DFT results

formula; space group; system; method; remark; theoretical bandgap energy [eV]
Ba3Sr; Cmcm; (001) surface, 6.8 Å film; HSE12s; -; 0.00
Sc2FePt; P4/mmm; -; r²SCAN+rVV10; -; 0.00
monoclinic FeTeO3F; #14; -; HSE06; not the ground state; 3.40
monoclinic PtNiSb4; #10; (110) surface, t_film = 9.5 Å; r²SCAN-L; -; 0.00